compound; space group; method; single-crystal elastic constant C44 [GPa]; ν (Hill average); v_L (polycrystal) [km/s]; polycrystalline shear wave velocity [km/s]; elastic Debye temperature θ_D [K]
Fe5Cu3; R-3m; EAM (force field); 30.50; 0.379; 4.554; 2.009; 295.8